First-principles data

Formula; Method; Relative energy (starting structure = 0) [eV]
Si: the Si(001) surface with 3 Al and 1 O added, structure 6b50e9; DFT-r2SCAN; -1.21